compound; space group; method; remark; result
Li3PSeS3; Ama2; LAK; doubtful; CBM effective mass 1.05 mₑ
Sc2Ge2Te5; P-3m1; r2SCAN; -; calculated minimum vertical band gap 0.747 eV